{"formula": "silicon diselenide", "sg": "No. 12", "xc": "GGA-PBEsol", "shear modulus (Hill average) [GPa]": 29.94, "Young's modulus (Hill average) [GPa]": 76.19, "Poisson's ratio (Hill average)": 0.272, "longitudinal speed of sound in a polycrystal [km/s]": 4.354, "transverse speed of sound in a polycrystal [km/s]": 2.435, "elastic Debye temperature [K]": 295.4}